DFT results

[DFT (LDA)] Al3P3N8 (P-6) (remark: doubtful): hole mass (harmonic mean over directions) = 0.909 m_e